First-principles data

compound & symmetry & theory & result \\
\hline
monoclinic C$_{12}$H$_{16}$Br$_{2}$CuN$_{8}$ & C2/c & r2SCAN+rVV10 & calculated E$_{g}$ (direct) 2.38 eV \\
hexagonal Mg$_{3}$BN$_{3}$ & P6$_{3}$/mmc & GW (G0W0 from r2SCAN) & calculated E$_{g}$ (direct) 3.29 eV; quasi-particle pole strength at the valence band top 0.76; Z(CBM) 0.83 \\
triclinic C$_{18}$H$_{32}$CuN$_{2}$O$_{16}$ & P$\bar{1}$ & HSE06 & calculated E$_{g}$ (direct) 4.48 eV \\
KCuRuF6 & C2 & HSE06 & calculated E$_{g}$ (direct) 2.26 eV \\
monoclinic YLiRb$_{2}$Cl$_{6}$ & P2$_{1}$/c & r2SCAN+rVV10 & calculated E$_{g}$ (direct) 5.54 eV \\
tetragonal NiRb$_{2}$Cl$_{5}$ & I4mm & HSE06 & calculated E$_{g}$ (direct) 1.64 eV \\
C18H16O5 & P-1 & HSE06 & calculated E$_{g}$ (direct) 3.83 eV; calculated band gap in the presence of spin-orbit coupling 3.81 eV \\
monoclinic LiH$_{2}$PO$_{2}$ & C2/m & HSE06 & calculated E$_{g}$ (direct) 6.82 eV; calculated band gap in the presence of spin-orbit coupling 6.74 eV \\